Th3P4-type Np3As4: theory against experiment

Net moment
- calculated, DFT (PBE): 1.306 μB/atom
- experiment: 0.57 μB (saturation moment per atom, magnetization)

Lattice constant a
- calculated, DFT (PBEsol): 8.354 Å
- experiment: 8.516 Å (Th3P4 type)